Simulation summary

elementary step cyclo[C(CHCH2)CHCHCHCHCH]* + O* -> cyclo[C(CHCH)CHCHCHCHCH]* + OH* on the Ru(10-15) surface
functional: rev-vdW-DF2
d_TS(C-H), breaking bond: 1.42 Å
length of the forming H-O bond in the transition state: 1.27 Å
transition-state imaginary-mode wavenumber with immobile slab atoms, sign dropped: 1622 1/cm
net Bader charge of the adsorbate at the transition state: -1.31 e
E_ZPE(TS) − E_ZPE(IS): -0.17 eV